| Compound | Symmetry | Functional | Formation energy ΔE_cp relative to the most competing phases [meV atom⁻¹] |
|---|---|---|---|
| Ga2Se5 | P21, No. 4 | r2SCAN+D4 | 38 |